At the ωB97X-D3(BJ) level, gaseous WF3Cl3 (name: trichlorotrifluorotungsten) shows a largest Cl-W-F angle of 180 degrees, a smallest F-W-F angle of 89 degrees and a largest F-W-F angle of 178 degrees.